formula	space group	system	functional	remark	result
CaZn2Al2	Cmme	-	HSE06	-	density of states within about 0.4 eV of the Fermi level 0.304 states/eV per atom
orthorhombic Al4CuAg2	Imm2	neutral aluminum vacancy (next to 5 Ag, 3 Al and 4 Cu), 35-site supercell	PBEsol	-	density of states within about 0.4 eV of the Fermi level 0.336 states/eV per atom
delafossite copper aluminum oxide	R-3m	titanium at the aluminum position, site fraction 1/16	HSE06	doubtful: it includes the strain energy of another functional's geometry	substitution energy 0.6 eV
Mn3Pd7	C2/m	(100) surface, 6.8 Å film	HSE06	not the ground state	calculated band gap 0.0 eV
trigonal SnTiS4	P3m1	neutral sulfur self-interstitial, 36-site supercell	r²SCAN+D3(BJ)	-	calculated widest gap near the Fermi level 0.250 eV; calculated gap between filled and empty levels 0.250 eV
Sr3SbBr3	Pm-3m	Sn substituting for Sb, 1 in 4	HSE06	-	calculated widest gap near the Fermi level 1.032 eV; net spin moment of the cell 1 μB; largest spin moment on one atom 0.273 μB
tetragonal W5NbTa2	I4/mmm	(100) face, 6.8 Å thick	HSE06	-	density of states within about 0.2 eV of the Fermi level 0.702 states/eV per atom
Ta3V8Au	P3m1	-	HSE12	-	density of states within about 0.4 eV of the Fermi level 0.568 states/eV per atom; shear modulus (Hill average) 68.39 GPa; Young's modulus (Hill average) 185.4 GPa; elastic constant C11 310.4 GPa; elastic constant C12 178.6 GPa; elastic constant C13 152.3 GPa
tetragonal Al5Fe2Ti	I4/mmm	(100) face, 9.8 Å thick	r²SCAN	-	net moment 0.6 μB per atom
cubic manganese aluminum	Pm-3m	bismuth at the manganese position, site fraction 1/16	HSE06	-	density of states within about 0.4 eV of the Fermi level 0.349 states/eV per atom; spin polarisation near the Fermi level -48.97 %; largest spin moment on one atom 4.102 μB
rhombohedral Li2TeI6	R-3	atomically thin sheet, 1L nanosheet	LDA	-	electron affinity 4.5 eV
tetragonal Cu2CaGeS4	I-42m	(100) face, 14.5 Å thick	PBEsol	-	ionization potential 5.0 eV
TiMo3	-	(010) film, about 9 Å thick ({110} on the underlying cubic axes), with Ta for the outermost Ti	r²SCAN	-	calculated band gap 0.0 eV
orthorhombic Cr3V	Cmcm	neutral carbon interstitial defect, 32-atom host supercell, V-rich regime	r²SCAN	-	defect formation energy 0.7 eV
ScIrO4	P21/c	(001) surface, 10.5 Å film	r²SCAN	-	surface energy 1.4 J/m²
orthorhombic ordered Na0.8Li0.2I	Immm	(100) face, 6.7 Å thick	HSE06	-	ionization potential 6.1 eV
tetragonal rubidium copper trichloride	I4/mmm	(100) face, 13.6 Å thick	LDA	-	electron affinity 6.3 eV
cubic IrBaCsH6	F-43m	(110) face, 5.8 Å thick	r²SCAN	-	ionization potential 4.1 eV
trigonal Sn6CuAu2Ni3	P-3m1	(10-10) face, 3.5 Å thick	HSE06	-	work function 4.5 eV
orthorhombic MoUC2	Pnma	(001) face, 11.0 Å thick	r²SCAN+SOC	doubtful: it includes the strain energy of another functional's geometry	surface energy 3.1 J/m²
tetragonal ZrMgN2	I41/amd	-	PET-OMAD-S (machine-learned potential)	-	volume 11 Å³ per atom
orthorhombic In4IrCa	Pmma	-	PBEsol	-	energy of formation -0.4 eV per atom
monoclinic ordered AlAs0.375Sb0.625	Pm	neutral arsenic on the antimony site (site 1 of 4), 64-site supercell	r²SCAN	-	mean outward shift of the defect site's first shell of neighbours -0.145 Å; largest shift of a host atom 0.156 Å
monoclinic Ga2In4Sr3	C2/m	(010) face, 7.3 Å thick	r²SCAN+SOC	-	density of states within about 0.2 eV of the Fermi level 0.657 states/eV per atom
cubic FeCu3Se4	P-43m	chromium at the iron position, site fraction 1/4	PBEsol+DMFT	-	largest lasting moment of a d shell in the paramagnet 2.497 μB; largest instantaneous moment of a d shell 2.790 μB
rhombohedral SnGe4S2Se3	R3m	-	MACE-MPA-0 (machine-learned potential)	-	volume 23 Å³ per atom
PbCdSn2TeSe3	Pmmm	-	MS-PBEl	-	density of states within about 0.4 eV of the Fermi level 0.099 states/eV per atom; energy of mixing from PbCdSn2Se4 and PbCdSn2Te4 in the Pmmm structure 10.74 meV/atom
orthorhombic Si4C3Ge	Pmc21	(110) face, 8.6 Å thick	r²SCAN	-	electron affinity 4.2 eV
trigonal Zr6CO2	P-31m	-	SevenNet-0 (machine-learned potential)	-	volume 17 Å³ per atom
Al7GeC4O4	C2/m	far pair	LDA	doubtful: it includes the strain energy of another functional's geometry	interaction energy of the pair (negative for attraction) -0.922 eV
trigonal Ni2PdCo3	P3m1	(11-20) face, 7.6 Å thick	SOGGA	-	work function 4.5 eV
tetragonal K2TeI4	I4/mmm	-	PBEsol+D3	-	calculated band gap 1.2 eV